Simulation summary

| crystal | symmetry | functional | result |
|---|---|---|---|
| CuZnIrO4 | Imma | DFT-r2SCAN | shortest Cu–O distance 1.96 Å; shortest Zn–O distance 1.98 Å; shortest Ir–O distance 2.00 Å |
| CrPd9Sb2 | P4/mmm | DFT-r2SCAN | shortest Cr–Pd distance 2.78 Å; nearest-neighbour spacing d(Pd–Pd) 2.78 Å; shortest Pd–Sb distance 2.78 Å |
| KSr2GaO4 | Cmcm | DFT-r2SCAN | shortest Ga–O distance 1.81 Å; shortest Sr–O distance 2.43 Å; shortest K–O distance 3.03 Å |
| PdZn3 | I4/mmm | DFT-r2SCAN | shortest Pd–Zn distance 2.68 Å; nearest-neighbour spacing d(Zn–Zn) 2.69 Å |
| IMnTe | Pmmn | r2SCAN+rVV10 | shortest Mn–I distance 2.75 Å; shortest Mn–Te distance 2.76 Å |
| K3Pa3PuTe8 | R-3m | r2SCAN+rVV10 | shortest Pa–Te distance 3.11 Å; shortest Pu–Te distance 3.18 Å; shortest K–Te distance 3.47 Å |
| Li2Sr3 | P4_2/mnm | DFT-r2SCAN | nearest-neighbour spacing d(Li–Li) 3.16 Å; shortest Li–Sr distance 3.66 Å |
| Ag3Zn2Al6 | R-3m | DFT-r2SCAN | shortest Zn–Al distance 2.72 Å; shortest Ag–Al distance 2.79 Å |
| La2N3Nb2 | C2/m | DFT-r2SCAN | shortest Nb–N distance 2.10 Å; shortest La–N distance 2.52 Å |
| As2CoRhTi2 | Pm | DFT-r2SCAN | shortest Ti–Co distance 2.38 Å; shortest Co–As distance 2.39 Å; shortest Ti–Rh distance 2.49 Å |
| C11H16ClN3O6S2 | P-1 | r2SCAN+rVV10 | shortest C–Cl distance 1.73 Å |
| Co2Ga4MnNi | R-3m | DFT-r2SCAN | shortest Ni–Ga distance 2.46 Å; shortest Co–Ga distance 2.48 Å; shortest Mn–Ga distance 2.55 Å |